Simulation summary

1. Cd2SSe (space group I212121), +1% biaxial strain in the (001) plane: HSE06@PBE calculated bandgap 1.52 eV
2. rhombohedral Al2PAs (space group R3m), (0001) plane strained biaxially by +1%, remaining dimensions unchanged: GW (G₀W₀@PBE) calculated bandgap 2.12 eV
3. rhombohedral B4Ge (space group R-3m): r²SCAN calculated bandgap 0.00 eV
4. trigonal In2GaScP4 (space group P3m1): GGA-PBEsol calculated bandgap 0.88 eV